DFT results

Compound, Space group, Theory, Incompressibility [GPa]
antiperovskite Ca3PbO, Pm-3m, DFT-PBE, 50
Y3PbC, "Pm-3m, No. 221", DFT-PBEsol, 85